Computed values

In5PBi2Sb2 (C2/m) by DFT (PBEsol) → DOS near E_F (about ±0.2 eV) 0.424 states/eV per atom
LuScIn (P4/nmm) by r2SCAN+SOC → DOS near E_F (about ±0.2 eV) 0.883 states/eV per atom
Sr2AgAl (P4/mmm) by HSE06 hybrid DFT (remark: doubtful) → DOS near E_F (about ±0.2 eV) 0.727 states/eV per atom
WGeSi (P-62m) by HSE06 hybrid DFT → DOS near E_F (about ±0.2 eV) 0.441 states/eV per atom
D019 WIr3 (P63/mmc) by WC (remark: doubtful) → DOS near E_F (about ±0.2 eV) 0.611 states/eV per atom
NiPtH6 (R-3) by DFT (PBEsol) → DOS near E_F (about ±0.2 eV) 0.163 states/eV per atom
MgCrCl6 (R-3) by r2SCAN+SOC → DOS near E_F (about ±0.2 eV) 0.487 states/eV per atom, largest atomic spin magnetic moment 2.520 Bohr magnetons, largest magnitude of the atomic orbital moment μ_L 0.024 Bohr magnetons
IrAuSn4 (P4/mmm) by rVV10 → DOS near E_F (about ±0.2 eV) 0.459 states/eV per atom
Ni2GaSb (P-6m2), constrained to the Ni2SnSb lattice by r2SCAN meta-GGA → DOS near E_F (about ±0.2 eV) 0.558 states/eV per atom, ⟨v_F⟩ 6.254 10⁵ m/s, Drude plasma energy ħω_p averaged over directions 6.332 eV, unscreened plasma energy in the basal plane 7.072 eV, free-carrier plasma energy in the c direction 4.501 eV, orientation-averaged ρλ product 9.041 10⁻¹⁶ Ω m²
Sn3S5Te (Cm), constrained to the W3S5Te lattice by r2SCAN+D3(BJ) → DOS near E_F (about ±0.2 eV) 0.319 states/eV per atom
ScCdPd4 (F-43m), on the lattice of ScCdNi4 by mBEEF → DOS near E_F (about ±0.2 eV) 0.292 states/eV per atom
HfAg2In (Fm-3m) by LDA (VWN) → DOS near E_F (about ±0.2 eV) 0.361 states/eV per atom, ⟨v_F⟩ 6.995 10⁵ m/s
ZrRuGa (P-62m) by WC → DOS near E_F (about ±0.2 eV) 0.300 states/eV per atom
Ru3Al2Si (P4/mmm), constrained to the Co3Al2Si lattice by r2SCAN meta-GGA → DOS near E_F (about ±0.2 eV) 0.446 states/eV per atom
BaPdZn2 (R-3m) by HSE06 hybrid DFT → DOS near E_F (about ±0.2 eV) 0.522 states/eV per atom, ⟨v_F⟩ 5.820 10⁵ m/s, Hill shear modulus 14.35 GPa, Young's modulus (Voigt–Reuss–Hill average) 39.08 GPa, C11 96.65 GPa, C12 48.80 GPa
W6RuCo (Pm-3) by HSE06 hybrid DFT → DOS near E_F (about ±0.2 eV) 0.714 states/eV per atom
La6Cu3Ni (Amm2) by r2SCAN meta-GGA → DOS near E_F (about ±0.2 eV) 0.960 states/eV per atom
Nb3Se (Pm-3n) by HSE06 hybrid DFT → DOS near E_F (about ±0.2 eV) 0.498 states/eV per atom
RuCo2Ga3 (P4/mmm) by r2SCAN meta-GGA → DOS near E_F (about ±0.2 eV) 0.420 states/eV per atom, Hill shear modulus 101.5 GPa, Young's modulus (Voigt–Reuss–Hill average) 261.7 GPa, C11 308.4 GPa, C12 152.3 GPa, C13 154.4 GPa
TaRuNiAl (F-43m) by DFT-LDA (remark: doubtful: the average over energy may be far from the value at the Fermi level itself, and can even change the other way) → DOS near E_F (about ±0.2 eV) 0.806 states/eV per atom
alpha-diplatinum silicide by HISS → DOS near E_F (about ±0.2 eV) 0.194 states/eV per atom, ⟨v_F⟩ 13.12 10⁵ m/s
Mg3Zn2In (P4/mmm) by r2SCAN meta-GGA → DOS near E_F (about ±0.2 eV) 0.329 states/eV per atom, Drude plasma energy ħω_p averaged over directions 8.938 eV, unscreened plasma energy in the basal plane 8.803 eV, free-carrier plasma energy in the c direction 9.201 eV, orientation-averaged ρλ product 8.639 10⁻¹⁶ Ω m², ρλ figure of merit for basal-plane transport 8.961 10⁻¹⁶ Ω m²
Sc2N (P63mc) by r2SCAN+D3(BJ) → DOS near E_F (about ±0.2 eV) 0.695 states/eV per atom
BaCa4Cd (P4/mmm), biaxial ε_∥ = +1.5%, (001) plane by HSE06 hybrid DFT → DOS near E_F (about ±0.2 eV) 0.904 states/eV per atom, E_strain 0.956 meV per atom, ⟨σ_∥⟩ (tension positive) 0.247 GPa
Ti4MoCu3 (P4/mmm) by HSE06 hybrid DFT → DOS near E_F (about ±0.2 eV) 0.593 states/eV per atom, spin polarisation of the electronic states near the Fermi level 3.90 %, largest atomic spin magnetic moment 0.879 Bohr magnetons
ZrCuSn (P63mc), biaxial ε_∥ = +0.5%, (0001) plane by SCAN → DOS near E_F (about ±0.2 eV) 0.324 states/eV per atom
PdAg3 (P63/mmc) by LAK → DOS near E_F (about ±0.2 eV) 0.254 states/eV per atom
ordered Ta0.25Nb0.75Mo (Pmmm) by HSE06 hybrid DFT → DOS near E_F (about ±0.2 eV) 0.535 states/eV per atom
TaCo5 (Cmmm), on the lattice of TaRh5 by r2SCAN meta-GGA → DOS near E_F (about ±0.2 eV) 0.886 states/eV per atom, spin polarisation of the electronic states near the Fermi level -17.39 %, largest atomic spin magnetic moment 1.896 Bohr magnetons
PdNi2Ga (P4/mmm), biaxial ε_∥ = +1.6%, (110) plane by r2SCAN meta-GGA → DOS near E_F (about ±0.2 eV) 0.630 states/eV per atom, ⟨v_F⟩ 2.996 10⁵ m/s, spin polarisation of the electronic states near the Fermi level -65.48 %, largest atomic spin magnetic moment 0.494 Bohr magnetons, E_strain 6.527 meV per atom, ⟨σ_∥⟩ (tension positive) 5.131 GPa
Ca2Pt2Cd (Immm) by HSE06 hybrid DFT → DOS near E_F (about ±0.2 eV) 0.328 states/eV per atom
LaCo3Pd2 (Cmmm), -2% uniaxial strain parallel to [010] by r2SCAN+rVV10 → DOS near E_F (about ±0.2 eV) 0.819 states/eV per atom, spin polarisation of the electronic states near the Fermi level -66.33 %, largest atomic spin magnetic moment 1.929 Bohr magnetons, E_strain 2.247 meV per atom, uniaxial stress σ (positive in tension) -2.304 GPa